Within r²SCAN, a free-standing [110] NW (diameter 2.05 nm) of Au (Fm-3m, #225) (55 atoms per repeat, 300 K, current along the wire, by projection on atomic spheres) is found to have a ballistic conductance projected onto the under-coordinated atoms, normalised to the total of 43.0 %. Within r²SCAN, a free-standing (101) nanofilm (thickness 1.12 nm) of intermetallic CuAl2 (I4/mcm, #140) (18 atomic layers, both faces Al-terminated and cut 0.34 Å above the next Cu layer, with 4.3 H atoms/nm² adsorbed in an ordered layer on the top face, 300 K, current along [1-1-1], by projection on atomic spheres) is found to have a proportion of the total ballistic conductance G_bal in atomic plane 18 from the top (a plane of aluminum) of 3.7 %. A free-standing (10-11) nanofilm (thickness 0.43 nm) of tantalum silicide TaSi2 (P6222, #180) (11 atomic layers, both faces Si-terminated and cut 0.67 Å above the next Si layer, 300 K, current along [1-210], by projection on atomic spheres) was studied in r²SCAN (remark: magnetic here, unlike the bulk, perhaps spuriously; functionals differ widely on its moments; very sensitive to the Fermi level), where its proportion of the total ballistic conductance G_bal in atomic plane 7 from the top (a plane of tantalum) equals 23.1 %, its proportion of the total ballistic conductance G_bal in atomic plane 8 from the top (a plane of silicon) equals 3.2 %, its proportion of the total ballistic conductance G_bal in atomic plane 9 from the top (a plane of silicon) equals 3.6 %, its proportion of the total ballistic conductance G_bal in atomic plane 10 from the top (a plane of silicon) equals 5.2 % and its proportion of the total ballistic conductance G_bal in atomic plane 11 from the top (a plane of silicon) equals 3.5 %. Within r²SCAN, a free-standing 1.9 nm thick (10-11) film of Re (P63/mmc) (18 atomic layers, both faces Re-terminated and cut 0.35 Å above the next layer, 300 K, current along [1-210], by projection on atomic spheres) is found to have a layer-resolved ballistic conductance fraction (layer 1 from the top) of 8.3 %, a layer-resolved ballistic conductance fraction (layer 2 from the top) of 9.8 %, a layer-resolved ballistic conductance fraction (layer 3 from the top) of 4.3 %, a layer-resolved ballistic conductance fraction (layer 4 from the top) of 4.3 %, a layer-resolved ballistic conductance fraction (layer 5 from the top) of 4.3 % and a layer-resolved ballistic conductance fraction (layer 6 from the top) of 5.0 %. A free-standing (111) nanofilm (thickness 0.87 nm) of titanium silicide TiSi2 (Fddd, #70) (with a the shortest axis and c the longest, 14 atomic layers, both faces Si-terminated and cut 0.28 Å above the next Si layer, with 4.4 O atoms/nm² adsorbed in an ordered layer on the top face, 300 K, current along [1-10], by projection on atomic spheres) was studied in r²SCAN (remark: partly reconstructed from the ideal cut), where its proportion of the total ballistic conductance G_bal in atomic plane 12 from the top (a plane of silicon) equals 3.2 %, its proportion of the total ballistic conductance G_bal in atomic plane 13 from the top (a plane of silicon) equals 4.3 % and its proportion of the total ballistic conductance G_bal in atomic plane 14 from the top (a plane of silicon) equals 3.3 %. A free-standing (110) nanofilm (thickness 0.73 nm) of tantalum silicide Ta2Si (I4/mcm, #140) (7 atomic layers, both faces Ta-terminated and cut 0.75 Å above the next Si layer, 300 K, current along [1-1-1], by projection on atomic spheres) was studied in r²SCAN, where its proportion of the total ballistic conductance G_bal in atomic plane 1 from the top (a plane of tantalum) equals 22.3 %, its proportion of the total ballistic conductance G_bal in atomic plane 2 from the top (a plane of silicon) equals 3.8 %, its proportion of the total ballistic conductance G_bal in atomic plane 3 from the top (a plane of tantalum) equals 11.4 % and its proportion of the total ballistic conductance G_bal in atomic plane 4 from the top (a plane of tantalum) equals 25.0 %.